Calculations on Er3Si5 on Si(110), with segregated Al with r²SCAN with HSE06 band edges (remark: this method failed its lab check; 4f levels left out) yield an electron barrier of 0.70 eV and a hole barrier of 0.42 eV. Calculations on a crystalline cadmium/alumina gate stack with DFT-r2SCAN (remark: a learned potential made the glass) yield a work function of the parted electrode of 4.095 eV and a unrelaxed work of separation of 0.432 J/m². Calculations on the barium titanate/Bi0.5La0.5ScO3 heterojunction on a (001) Bi0.5La0.5ScO3 substrate with a dielectric-dependent hybrid + SOC (remark: this method failed a lab check: barrier for electrons) yield an electron barrier from the first layer into the second of 1.320 eV. Calculations on Hf2Ga on AlGaSb2(110) with DFT-r2SCAN yield an interface energy of 0.66 J/m². Calculations on the germanium (001)/YIn3 interface with DFT-r2SCAN yield an interface energy of 0.52 J/m². Calculations on a phosphorus pentoxide (100)/orthorhombic perovskite barium titanate (010) heterostructure with r²SCAN+rVV10 with HSE06 band edges yield a valence offset (film less substrate) of -1.94 eV and a conduction offset (film less substrate) of 2.15 eV. With DFT-r2SCAN, we obtain for an iron monoantimonide/hafnium silicate gate stack (remark: a learned potential made the glass) a work function of the parted electrode of 4.430 eV and a unrelaxed work of separation of 0.169 J/m². Calculations on a KAgO (110)/platinum disulfide (0001) heterostructure with r²SCAN+rVV10 with HSE06 band edges yield a valence offset (film less substrate) of 0.16 eV and a conduction offset (film less substrate) of 1.92 eV.